DFT results

LAK on r²SCAN geometries gives an O atom (bonded to 1 In, 1 Ga and 1 Zn at 1.83 to 2.17 Å) (the lower in coupling of 2 such) in a-InGaZnO4 (quenched structure 4, no defects) (remark: such values missed their lab check; a learned potential made the glass) a quadrupole coupling C_Q of ¹⁷O of 3.03 MHz. HSE06 on r²SCAN geometries predicts that an O atom (bonded to 2 In and 2 Ga; 2.56 Å from the defect) at an O vacancy holding one H (charge +1; as H on metal; the missing O was bonded to 1 In and 2 Ga; nearest metals Ga at 1.9 Å, In at 2.5 Å, Ga at 2.9 Å, Ga at 2.9 Å and Ga at 3.3 Å) in In-Ga-Zn oxide (amorphous, 1:4:1 metal atomic ratio) (remark: such values missed their lab check; a learned potential made the glass; the sign means little, as η is near 1) has a quadrupole coupling C_Q of ¹⁷O of -3.03 MHz. HSE06 on r²SCAN geometries gives an O atom (bonded to 4 In; 3.44 Å from the defect) at an O vacancy (charge 0; the missing O was bonded to 4 In; nearest metals In at 1.6 Å, In at 1.8 Å, In at 2.2 Å, In at 2.5 Å and In at 3.6 Å) in a-In2O3 (remark: such values missed their lab check; a learned potential made the glass) a quadrupole coupling C_Q of ¹⁷O of -2.01 MHz. HSE06 on r²SCAN geometries gives an O atom (neighbours In at 1.99 Å (which has 4 O), In at 2.05 Å (5 O), In at 2.13 Å (6 O); 2.01 Å from the defect) at an O vacancy (charge +2; the missing O was bonded to 3 In; nearest metals In at 2.2 Å, In at 2.3 Å, In at 2.3 Å, In at 3.6 Å and In at 3.6 Å) in amorphous In-Ga oxide (In:Ga = 3:1) (remark: such values missed their lab check; a learned potential made the glass) a quadrupole coupling C_Q of ¹⁷O of 5.93 MHz and a field-gradient asymmetry η of 0.31.